{"formula": "dehydrated amorphous SiO₂ surface exposing strained silicon atoms and bearing 1.4 free OH groups per square nanometer", "case": "C atom (in C5H13AlO; bonded to 3 H and C; one of 2 alike) of reacted AlMe2(OiPr) (inserted into a surface Si-O bond), coverage 0.69 per nm²", "xc": "r²SCAN ΔSCF on r²SCAN+rVV10 geometries", "remark": "not checked against measurements; one small patch, and a learned potential made the glass; the surface is metastable, as it has a lower form; other products may be lower", "C 1s core-level shift (CLS) referenced to the C atom with 3 H and one C as neighbors in an isolated AlMe2(OiPr) molecule [eV]": 0.89, "initial-state part of the C 1s shift (relative to C bonded to 3 H and C in gaseous AlMe2(OiPr)) [eV]": 1.56, "final-state (screening) part of the C 1s shift (relative to C bonded to 3 H and C in gaseous AlMe2(OiPr)) [eV]": -0.67}